Calculated properties

At the r²SCANh level, In2Ga2AsP3 (C2) (remark: doubtful: it includes the strain energy of another functional's geometry) shows a mixing energy relative to InGaP2 and InGaAs2 in the I-42d structure of 3.345 meV atom⁻¹.